Calculated properties

r2SCAN+rVV10 run on monoclinic B5 Ge1 Si1 (10-1) surface in #12 (remark: may be polar) finished: γ_surf = 2.46 J m⁻²
r2SCAN run on cubic CaSc2O4 (calcium scandate) in #227 finished: net magnetic moment μ = 0.00 μB/atom
r2SCAN run on orthorhombic Ru2 Si1 in #62 finished: net magnetic moment μ = 0.00 μB/atom
isotropic Eliashberg theory in r2SCAN run on hexagonal Be2 Co1 in #189, spin-orbit: if heavy finished: Tc (iso. Eliashberg, r2SCAN, incl. any SOC correction) = 0.0 K
r2SCAN run on cubic Ag1 Mg1 P1 in #216 finished: net magnetic moment μ = 0.00 μB/atom
a model fitted to full electron-phonon transport (PBEsol, on bands fitted to HSE06's, with spin-orbit coupling) run on tetragonal Ag1 Ba2 O4 Sc1 in #123 finished: highest direction-averaged electron power factor (PF), modelled by a fit to full matrix elements = 4.6 μW/(cm K²)
r2SCAN+rVV10 run on tetragonal In1 Li2 Nb2 Rh2 Tl1 in #115 finished: shear modulus μ = 65 GPa, Young's modulus (Y) = 172 GPa
HSE06 run on CdSn2I6 in R-3 finished: calculated smallest valence-to-conduction band separation at the same k-point = 2.91 eV
Boltzmann equation in PET-MAD, on a structure that the potential relaxed and DFT didn't run on tetragonal Be1 Mg1 S2 in #122, temperature: 300 finished: relative coherence contribution to the lattice thermal conductivity at 300 K (BTE, machine-learned potential) = 1.16 %, four-phonon scattering fraction for heat-carrying phonons at 300 K (BTE, MLIP) = 6.2 %, mean free path above which phonons carry half of the heat at 300 K (Boltzmann transport, machine-learned potential) = 88.5 nm, a-axis lattice thermal conductivity at 300 K (BTE, machine-learned potential) = 25.98 W/(m K), κ_lat along the b axis at 300 K from the phonon Boltzmann equation with a machine-learned potential = 25.98 W/(m K), c-axis lattice thermal conductivity at 300 K from the Boltzmann transport equation with a machine-learned potential = 21.80 W/(m K)
r2SCAN+rVV10 run on rhombohedral Ag3 H3 Pd4 in #166 finished: bulk modulus K = 144 GPa
r2SCAN+rVV10 run on orthorhombic Ag3 P1 Se4 in #31 finished: net magnetic moment μ = 0.00 μB/atom
HSE06 run on tetragonal As1 Ga1 Ir2 Ta2 in #122 finished: calculated smallest valence-to-conduction band separation at the same k-point = 1.43 eV, calculated energy gap including spin-orbit interaction = 1.39 eV, theoretical density = 13.86 g/cm^3, energy relative to the most stable decomposition products = -10 meV per atom